First-principles data

compound & space group & theory & cell volume per atom [Å3/atom] \\
\hline
GdGa$_3$O$_6$ & #12 & MACE-MPA-0 (machine-learned potential) & 12.9 \\